First-principles data

HCl-exposed hydroxylated m-HfO₂(001) (starting surface 7.6 bridging OH/nm², HCl uptake 7.6 per nm²), reaction HCl(g) → HCl(surface, split or whole), 1.05 nm² surface cell; rev-vdW-DF2//r²SCAN+rVV10 (remark: not checked against measurements); mean reaction energy (from zero up to this coverage) -0.86 eV; mean reaction energy (from 5.7 per nm² up to this coverage) -0.39 eV
initially clean InP(110) after adsorption of 4.1 Cl atoms per nm², reaction 1/2 Cl2(g) → Cl(surface), 1.47 nm² surface cell; HSE06//r²SCAN+rVV10 (remark: r2SCAN+rVV10 missed its lab check on metals; a rebuilt layer, which a real surface needn't reach); mean reaction energy (from zero up to this coverage) -1.79 eV; mean reaction energy (from 2.7 per nm² up to this coverage) -2.09 eV
initially clean RuAl(110) after adsorption of 12.0 I atoms per nm², reaction 1/2 I2(g) → I(surface), 1.00 nm² surface cell; rev-vdW-DF2//r²SCAN+rVV10 (remark: r2SCAN+rVV10 missed its lab check; a rebuilt layer, which a real surface needn't reach; r2SCAN+rVV10's magnetism here may be an artefact); mean reaction energy (from zero up to this coverage) -1.19 eV; mean reaction energy (from 8.0 per nm² up to this coverage) -0.25 eV
hydroxylated bixbyite In2O3(111), with 3.4 bridging OH per nm², after replacing 2.3 OH per nm² by F, reaction OH(surface) + 1/2 F2(g) → F(surface) + 1/2 O2(g) + 1/2 H2(g), 1.78 nm² cell; RPBE//r²SCAN+rVV10 (remark: not checked against measurements); mean reaction energy (from zero up to this coverage) -0.77 eV
initially bare Ir(111), after adsorbing 15.7 Br per nm², reaction 1/2 Br2(g) → Br(surface), 0.76 nm² cell; r²SCAN+rVV10 (remark: this method missed its lab check; a rebuilt layer, which a real surface needn't reach); mean reaction energy (from zero up to this coverage) -1.09 eV; mean reaction energy (from 11.8 per nm² up to this coverage) -0.48 eV
hydroxylated α-Al₂O₃(0001) with 15.3 bridging OH/nm², after substitution of 15.3 OH/nm² by Cl, reaction OH(surface) + 1/2 Cl2(g) → Cl(surface) + 1/2 O2(g) + 1/2 H2(g), 1.37 nm² surface cell; r²SCAN+rVV10 (remark: not checked against measurements; a rebuilt layer, which a real surface needn't reach); mean reaction energy (from zero up to this coverage) 2.14 eV
restructured bare (010) surface of β-Ga₂O₃ following adsorption of 20.4 hydrogen atoms per square nanometer, reaction 1/2 H2(g) → H(surface), 1.37 nm² surface cell; HSE06//r²SCAN+rVV10 (remark: not checked against measurements; a rebuilt layer, which a real surface needn't reach); mean reaction energy (from zero up to this coverage) -0.22 eV; mean reaction energy (from 14.6 per nm² up to this coverage) 0.19 eV
clean p(2×2)-reconstructed Si(100) surface with asymmetric (buckled) dimers after uptake of 3.4 F atoms/nm², reaction F(g) → F(surface), 1.18 nm² surface cell; r²SCAN+rVV10 (remark: this method missed its lab check on metals); mean reaction energy (from zero up to this coverage) -5.73 eV
initially bare Cu(111), after adsorbing 18.2 F per nm², reaction F(g) → F(surface), 0.66 nm² cell; rev-vdW-DF2//r²SCAN+rVV10 (remark: r2SCAN+rVV10 missed its lab check; a rebuilt layer, which a real surface needn't reach); mean reaction energy (from zero up to this coverage) -3.70 eV
ML-MoS₂ with a substitutional F density of 8.6 nm⁻² on S sites, reaction S(surface) + 1/2 F2(g) → F(surface) + 1/2 S2(g), 1.40 nm² surface cell; r²SCAN+rVV10 (remark: not checked against measurements; a rebuilt layer, which a real surface needn't reach); mean reaction energy (from zero up to this coverage) -0.65 eV
hydroxylated wurtzite ZnO(0001), with 5.6 bridging OH per nm², after adsorbing 0.9 HCl per nm², reaction HCl(g) → HCl(surface, split or whole), 1.08 nm² cell; r²SCAN+rVV10 (remark: not checked against measurements; a rebuilt layer, which a real surface needn't reach; the polar slab has an unscreened field); mean reaction energy (from zero up to this coverage) -2.42 eV
initially bare β-Si3N4(10-10), after replacing 2 N by 3 O at 6.0 places per nm², reaction 2 N(surface) + 3 H2O(g) → 3 O(surface) + 2 NH3(g), 1.32 nm² cell; rev-vdW-DF2//r²SCAN+rVV10 (remark: not checked against measurements; the slab may be too thin); mean reaction energy (from zero up to this coverage) -5.06 eV; mean reaction energy (from 4.5 per nm² up to this coverage) -1.84 eV
clean Al(111) surface after uptake of 14.5 F atoms/nm², reaction HF(g) → F(surface) + 1/2 H2(g), 0.83 nm² surface cell; RPBE//r²SCAN+rVV10 (remark: r2SCAN+rVV10 missed its lab check; a rebuilt layer, which a real surface needn't reach); mean reaction energy (from zero up to this coverage) -1.45 eV
rearranged form of hydroxylated hexagonal La2O3(0001), with OH, after adsorbing 0.8 HF per nm², reaction HF(g) → HF(surface, split or whole), 1.20 nm² cell; RPBE//r²SCAN+rVV10 (remark: not checked against measurements; a rebuilt layer, which a real surface needn't reach); mean reaction energy (from zero up to this coverage) -1.40 eV
reorganized amorphous SiO₂ surface with OH termination after HCl adsorption to a coverage of 5.5 nm⁻², reaction HCl(g) → HCl(surface, split or whole), 1.45 nm² surface cell; RPBE//r²SCAN+rVV10 (remark: not checked against measurements; a rebuilt layer, which a real surface needn't reach; one patch of a glass that a learned potential made); mean reaction energy (from zero up to this coverage) -0.05 eV; mean reaction energy (from 4.1 per nm² up to this coverage) 0.30 eV
4H-SiC(0001), with one H on each top Si atom, after adsorbing 2.0 HCl per nm², reaction HCl(g) → HCl(surface, split or whole), 0.98 nm² surface cell; r²SCAN+rVV10 (remark: this method missed its lab check on metals; a rebuilt layer, which a real surface needn't reach; on the hexagonally stacked one of this polytype's two terraces); mean reaction energy (from zero up to this coverage) -0.59 eV; mean reaction energy (from 1.0 per nm² up to this coverage) -1.55 eV